Calculated properties

NH4In(C2O4)2·2H2O (P6_222) | r2SCAN+rVV10 | phonon free energy at 50 K 180 meV per atom | phonon free energy at 100 K 178 meV per atom | phonon free energy at 200 K 171 meV per atom | phonon free energy at 298 K 158 meV per atom | phonon free energy at 600 K 96 meV per atom | phonon free energy at 1000 K -29 meV per atom
I-copper tungsten sulfide (I-42m), 300 K | r2SCAN+rVV10 | size of cubic forces relative to harmonic forces in per cent for classical thermal motion 17 | % of heat-carrying phonon scattering from 4ph processes 11 | percentage contribution of tunneling to thermal conductivity 2